monoclinic Ba₂Sn₃O₈ (100) surface (space group #12), top layer Ba, then O, from the bulk band edges
functional: hybrid DFT (HSE06)
E_vac − E_VBM: 3.9 eV

rhombohedral In₃AlO₆ (101̄1) surface (space group #148), top layer a half layer of In, then O and O, from the bulk band edges
functional: hybrid DFT (HSE06)
E_vac − E_VBM: 6.9 eV

Sr2Ca(PO4)2 (space group R-3m), (10-11) surface, ending in half a plane of Ca over Sr, from the bulk band edges
functional: DFT (r2SCAN)
E_vac − E_VBM: 5.2 eV

rock-salt CrN (space group Fm-3m), (111) surface, ending in half a plane of N over Cr, from the bulk band edges
functional: hybrid DFT (HSE06)
E_vac − E_VBM: 6.7 eV

Co2Sn3Te3 (space group R-3), (01-12) surface, ending in 2 Sn over 2 Te, from the bulk band edges
functional: hybrid DFT (HSE06)
E_vac − E_VBM: 4.8 eV

Ge5Si11 (space group P1), (010) surface, ending in Si over Ge, Si, Si and Ge, from the bulk band edges
functional: hybrid DFT (HSE06)
E_vac − E_VBM: 4.7 eV

Sr2PrCu2GaO7 (space group Ima2), (310) surface, ending in Cu over Ga, from the bulk band edges
functional: DFT (r2SCAN)
remark: 4f levels left out
E_vac − E_VBM: 4.1 eV

Bi6SeO12 (space group R-3), (10-11) surface, ending in O over Bi, from the bulk band edges
functional: hybrid DFT (HSE06)
E_vac − E_VBM: 6.4 eV

trigonal BaZn₂F₆ (101̄1) surface (space group #162), top layer F, then F and Zn, from the bulk band edges
functional: hybrid DFT (HSE06)
E_vac − E_VBM: 9.2 eV

orthorhombic CuInSeS (110) surface (space group #24), top layer S, then CuIn, from the bulk band edges
functional: hybrid DFT (HSE06)
E_vac − E_VBM: 5.7 eV

hexagonal BaZnSiO₄ (barium zinc orthosilicate) (space group #173), (112̄0) surface, top layer a half layer of Ba, then O, from the bulk band edges
functional: DFT (r2SCAN)
E_vac − E_VBM: 5.2 eV

orthorhombic silver indium sulfide (010) surface, top layer AgInS₂, then AgInS₂, from the bulk band edges
functional: hybrid DFT (HSE06)
E_vac − E_VBM: 6.4 eV

trigonal Mn₂TiS₆ (0001) surface (space group #164), top layer S, then Mn, S and S, from the bulk band edges
functional: r2SCAN+rVV10
E_vac − E_VBM: 6.0 eV

K3Os(SO2)(CN)4·H2O (space group P-1), (010) surface, ending in ONH over H, from the bulk band edges
functional: hybrid DFT (HSE06)
E_vac − E_VBM: 6.2 eV

orthorhombic Ho₂ZnS₄ (110) surface (space group #62), top layer 2 S, then ZnS₂, from the bulk band edges
functional: hybrid DFT (HSE06)
remark: 4f levels left out
E_vac − E_VBM: 7.1 eV

monoclinic Ge₅Te₄Se (111̄) surface (space group #12), top layer a half layer of Ge, then Te, from the bulk band edges
functional: hybrid DFT (HSE06)
E_vac − E_VBM: 4.4 eV

MgCd3Te4 (space group I-42m), (110) surface, ending in MgCdTe2 over Cd2Te2, from the bulk band edges
functional: r2SCAN+rVV10
E_vac − E_VBM: 5.7 eV

monoclinic C₅H₁₀CuO₆ (100) surface (space group #4), top layer H (out of CuH₂), then O (out of CO), H (out of HO), O (out of HO), HO, C (out of CO), O, H, CuH (out of CuH₂) and H, from the bulk band edges
functional: r2SCAN+rVV10
E_vac − E_VBM: 5.9 eV

triclinic Mn₃Nb(PO₄)₄ (011̄) surface (space group #1), top layer a half layer of O, then P and O, from the bulk band edges
functional: hybrid DFT (HSE06)
E_vac − E_VBM: 8.2 eV

tetragonal Sr₂Cu₂ZnO₂S₂ (001) surface (space group #139), top layer a half layer of S, then Sr, from the bulk band edges
functional: hybrid DFT (HSE06)
E_vac − E_VBM: 5.0 eV

cubic Mg₂RuH₆ (111) surface (space group #225), top layer MgH₃, then Ru, from the bulk band edges
functional: hybrid DFT (HSE06)
E_vac − E_VBM: 6.4 eV

orthorhombic AlVMoO₇ (010) surface (space group #62), top layer a half layer of O, then a half layer of O, AlVMoO₃, 2 O, 2 O and AlVMoO₃, from the bulk band edges
functional: DFT (r2SCAN)
E_vac − E_VBM: 8.9 eV

monoclinic Sr₂YTaO₆ (strontium yttrium tantalate) (space group #14), (101̄) surface, top layer O, then O and O, from the bulk band edges
functional: hybrid DFT (HSE06)
E_vac − E_VBM: 6.9 eV

monoclinic CoSF (110) surface (space group #10), top layer F, then S, from the bulk band edges
functional: hybrid DFT (HSE06)
E_vac − E_VBM: 6.1 eV